DFT results

At the ωB97M-V/SMD//B3LYP-D4 level, the aqueous reaction H2O + H10Si5 (SMILES [SiH2]1[SiH2][SiH2][SiH2][SiH2]1) → SiH2(OH)(SiH2SiH2SiH2SiH3) (in pure water, 1 M undissociated molecules, continuum solvation only) (remark: checked against only a few measurements) shows a ΔrG(25 °C) of -53.0 kJ/mol and an electronic energy of reaction of -76.7 kJ/mol.